Simulation summary

low-cristobalite SiO₂(101) carrying 4.9 single (Q³) SiOH groups per 100 Å², reaction O-H* + SiMe3(NHSiMe3) → O-SiMe2(NHSiMe3)* + CH4 (first ligand exchange), 1.63 nm² supercell by r2SCAN+rVV10 (remark: not checked against measurements) → ΔE_ads of the pre-reaction complex (negative when bound) -0.95 eV, energy of reaction ΔE_r (reactants and products both separated) -2.13 eV, net energy change for adsorption plus surface reaction, starting from separated reactants and excluding product desorption -2.34 eV, desorption energy E_des of the gaseous product 0.21 eV
silicon (100)-(2×1) surface, dimer dangling bonds each saturated by one H, reaction Si-H* + SiH3(NiPr2) → Si-SiH3* + HNiPr2 (ligand exchange on a hydrogen-ended surface), 1.18 nm² surface cell by rev-vdW-DF2//r2SCAN+rVV10 (remark: not checked against measurements) → adsorption energy of the reactant before it reacts (negative values mean binding) -0.44 eV, E_rxn (separated products vs. separated reactants) -0.06 eV, E_rxn with the gaseous product still adsorbed, relative to the separated reactants -0.33 eV, E_des of the gaseous product 0.27 eV